CoRh₂ (Pnma, orthorhombic) | r2SCAN | formation energy 0.04 eV atom⁻¹
SrCoSb2S5 (P21/m) | r2SCAN | formation energy -0.77 eV atom⁻¹
Li2B2Se5 (C2/c) | r2SCAN | total magnetic moment per atom 0.00 μB per atom
AgGaNb₂S₅ (Pmmm, orthorhombic) | r²SCAN+rVV10 | formation energy -0.72 eV atom⁻¹